Calculated properties

PBE run on orthorhombic barium monosilicide (BaSi) (Cmcm), (100) surface plane, 7.6 Å thick finished: DOS near EF (about ±0.2 eV) = 0.883 states/eV per atom
r²SCAN run on trigonal mercury sulfide (HgS) (P3_221), Sb substituting for S (Sb_S), sublattice concentration 1/12 (remark: doubtful: it includes the strain energy of another functional's geometry) finished: ΔE_sub = 1.38 eV
SevenNet-0 (machine-learned potential) run on hexagonal C1 N2 Nb3 (P-6m2), P substituting for C (P_C), sublattice concentration 1/4 finished: ΔE_sub = 0.45 eV
PBE+D3 run on trigonal ordered AlAs0.5Sb0.5 (P3m1), (11-20) surface plane, 4.2 Å thick finished: CBM depth below vacuum = 3.81 eV
PBE run on tetragonal niobium tetratelluride (NbTe4) (P4/mcc), (110) surface plane, 14.0 Å thick finished: mean NN distance = 2.863 Å, film thickness measured between the outermost atomic centers = 13.47 Å, minimum nearest-neighbour distance = 2.765 Å
PET-MAD-S 1.6 (machine-learned potential) run on trigonal Pt-Cu-Al compound Pt2CuAl6 (P-3m1), (10-10) surface plane, 3.6 Å thick finished: surface energy per unit area = 1.62 J/m2
PBE run on NbW2Mo3 (Amm2), (010) surface, 9.0 Å film finished: surface energy per unit area = 2.88 J/m2
r²SCAN run on beta-gallium nitride, (110) surface plane, 4.9 Å thick finished: ionization potential (IP) = 5.72 eV; vs observed: GaN (P63mc): ionisation energy 7.5 eV (p-type; sum of electron affinity and band gap)